DFT results

## ZnPbF6 (R-3), +3% uniaxial strain along [1-100]
SOGGA results
calculated smallest direct gap: 1.872 eV

## GeSi3 (P2/m), -1.5% biaxial strain in the (010) plane
LDA results
remark: doubtful: the gap is so narrow that the bands may be crossed or inverted
calculated smallest direct gap: 0.192 eV

## Rb<sub>3</sub>K<sub>3</sub>Hg<sub>3</sub>Te<sub>2</sub>Se (Imm2, #44), P = 4 GPa
HSE results
calculated smallest direct gap: 2.600 eV

## Li<sub>4</sub>BaP<sub>2</sub> (R-3m, #166), same cell size and shape as Li<sub>4</sub>BaAs<sub>2</sub>
GW (G0W0@PBEsol) results
calculated smallest direct gap: 2.025 eV

## BaB2ZrO6 (R-3)
LAK results
calculated smallest direct gap: 4.862 eV

## Cs<sub>4</sub>Cd<sub>2</sub>SnSi (Amm2, #38)
LC-ωPBE+SOC results
calculated smallest direct gap: 4.158 eV
isotropic shear modulus μ (Hill approximation): 5.79 GPa
VRH Young's modulus: 15.32 GPa
ν<sub>H</sub>: 0.322
longitudinal sound velocity v<sub>l</sub> (polycrystalline): 2.251 km/s
transverse acoustic velocity v<sub>T</sub> in polycrystalline form: 1.153 km/s

## CsCaP (P4/nmm, #129), (001) in-plane biaxial strain of +1%
optB88-vdW results
calculated smallest direct gap: 1.956 eV

## SrCu<sub>2</sub>O<sub>2</sub> (I4<sub>1</sub>/amd, #141)
r²SCAN results
calculated smallest direct gap: 2.137 eV
measured: band gap 3.3 eV (tetragonal, direct)